First-principles data

1. Ba$_{2}$Ag$_{3}$Al$_{4}$Sn in P$\bar{4}$m2, neutral Ba vacancy defect ($\mathrm{Vac_{Ba}}$), 30-atom cell: r2SCAN meta-GGA average outward displacement of the defect's nearest neighbors -0.058 Å, maximum host-atom displacement 0.176 Å
2. CsCo$_{3}$O$_{6}$ in C2/m, neutral O vacancy defect ($\mathrm{Vac_{O}}$) (site 1 of 2), 30-atom cell: r2SCAN meta-GGA average outward displacement of the defect's nearest neighbors 0.017 Å, maximum host-atom displacement 0.078 Å
3. In$_{4}$Ga$_{3}$AlSb$_{8}$ in Cm, neutral In on the Ga site ($\mathrm{In_{Ga}}$) (site 3 of 3), 32-atom cell: r2SCAN meta-GGA average outward displacement of the defect's nearest neighbors 0.115 Å, maximum host-atom displacement 0.152 Å
4. YZnIn$_{6}$ in P4/mmm, neutral Zn on the Y site ($\mathrm{Zn_{Y}}$), 32-atom cell: r2SCAN meta-GGA average outward displacement of the defect's nearest neighbors -0.080 Å, maximum host-atom displacement 0.145 Å
5. D03 Mg3Y in Fm-3m, neutral Y vacancy, 32-atom cell: r2SCAN meta-GGA average outward displacement of the defect's nearest neighbors -0.259 Å, maximum host-atom displacement 0.259 Å
6. HgZn$_{2}$Te$_{3}$ in Cm, neutral Te on the Hg site ($\mathrm{Te_{Hg}}$), 30-atom cell: r2SCAN meta-GGA average outward displacement of the defect's nearest neighbors 0.169 Å, maximum host-atom displacement 0.302 Å
7. Ti$_{2}$N$_{2}$O in P1, neutral N vacancy defect ($\mathrm{Vac_{N}}$) (site 4 of 6), 30-atom cell: r2SCAN meta-GGA average outward displacement of the defect's nearest neighbors 0.206 Å, maximum host-atom displacement 0.426 Å
8. AuSn$_{3}$ in C2, neutral Au vacancy defect ($\mathrm{Vac_{Au}}$) (site 3 of 3), 32-atom cell: DFT (PBEsol) average outward displacement of the defect's nearest neighbors -0.093 Å, maximum host-atom displacement 0.424 Å
9. Pt$_{2}$S$_{2}$SeTe in P2/m, neutral Pt on the Te site ($\mathrm{Pt_{Te}}$), 24-atom cell: r²SCAN+rVV10 average outward displacement of the defect's nearest neighbors -0.158 Å, maximum host-atom displacement 0.404 Å
10. Sr$_{2}$NiGe in R3m, neutral Ni on the Ge site ($\mathrm{Ni_{Ge}}$), 28-atom cell: r2SCAN meta-GGA average outward displacement of the defect's nearest neighbors -0.020 Å, maximum host-atom displacement 0.062 Å
11. Hf$_{2}$Fe$_{3}$Sn in P6$_{3}$/mmc, neutral Sn vacancy defect ($\mathrm{Vac_{Sn}}$), 36-atom cell: r2SCAN meta-GGA average outward displacement of the defect's nearest neighbors -0.147 Å, maximum host-atom displacement 0.151 Å
12. Zn$_{6}$SSe$_{2}$Te$_{3}$ in Pm, neutral Se vacancy defect ($\mathrm{Vac_{Se}}$) (site 1 of 2), 24-atom cell: DFT (PBEsol) average outward displacement of the defect's nearest neighbors -0.082 Å, maximum host-atom displacement 0.791 Å
13. La$_{2}$Pt$_{3}$AgSn$_{4}$ in P$\bar{4}$m2, neutral La vacancy defect ($\mathrm{Vac_{La}}$), 30-atom cell: r2SCAN meta-GGA average outward displacement of the defect's nearest neighbors -0.002 Å, maximum host-atom displacement 0.132 Å
14. RbKCd2As2 in No. 164, neutral K antisite on the Rb site, 24-atom cell: r2SCAN meta-GGA average outward displacement of the defect's nearest neighbors -0.026 Å, maximum host-atom displacement 0.039 Å
15. SrCaRu$_{2}$Ge$_{2}$ in P4mm, neutral Ca vacancy defect ($\mathrm{Vac_{Ca}}$), 24-atom cell: r2SCAN meta-GGA average outward displacement of the defect's nearest neighbors -0.013 Å, maximum host-atom displacement 0.124 Å
16. In3Se2S2 in R3m, neutral S vacancy (site 1 of 2), 28-atom cell: r2SCAN meta-GGA average outward displacement of the defect's nearest neighbors -0.152 Å, maximum host-atom displacement 0.853 Å
17. EuGaGe in P6$_{3}$/mmc, neutral Eu vacancy defect ($\mathrm{Vac_{Eu}}$) (site 1 of 2), 36-atom cell: DFT (PBEsol) average outward displacement of the defect's nearest neighbors -0.009 Å, maximum host-atom displacement 0.038 Å
18. In4GaP2As3 in P1, neutral P vacancy (next to 1 Ga and 3 In), 30-atom cell: r2SCAN meta-GGA average outward displacement of the defect's nearest neighbors -0.196 Å, maximum host-atom displacement 0.805 Å
19. Sr$_{2}$Cu$_{3}$Al$_{6}$ in P31m, neutral Al on the Cu site ($\mathrm{Al_{Cu}}$), 33-atom cell: r2SCAN meta-GGA average outward displacement of the defect's nearest neighbors 0.098 Å, maximum host-atom displacement 0.128 Å
20. InGa5P6 in P-4m2, neutral Ga-on-P antisite (site 2 of 3), 24-atom cell: r2SCAN meta-GGA average outward displacement of the defect's nearest neighbors 0.073 Å, maximum host-atom displacement 0.123 Å
21. La$_{6}$GeBi$_{2}$Te$_{3}$ in C2/m, neutral Ge on the Bi site ($\mathrm{Ge_{Bi}}$), 36-atom cell: r2SCAN meta-GGA average outward displacement of the defect's nearest neighbors -0.160 Å, maximum host-atom displacement 0.193 Å
22. Mg$_{2}$Ni$_{3}$B in R$\bar{3}$m, neutral Mg on the Ni site ($\mathrm{Mg_{Ni}}$), 24-atom cell: r2SCAN meta-GGA average outward displacement of the defect's nearest neighbors 0.083 Å, maximum host-atom displacement 0.223 Å
23. Hf$_{3}$Ta$_{4}$C$_{7}$ in P1, neutral C vacancy defect ($\mathrm{Vac_{C}}$) (site 5 of 7), 42-atom cell: r2SCAN meta-GGA average outward displacement of the defect's nearest neighbors 0.086 Å, maximum host-atom displacement 0.087 Å
24. Ti$_{4}$AlAsN$_{2}$ in P$\bar{6}$m2, neutral Al on the Ti site ($\mathrm{Al_{Ti}}$) (site 1 of 2), 32-atom cell: r2SCAN meta-GGA average outward displacement of the defect's nearest neighbors -0.084 Å, maximum host-atom displacement 0.084 Å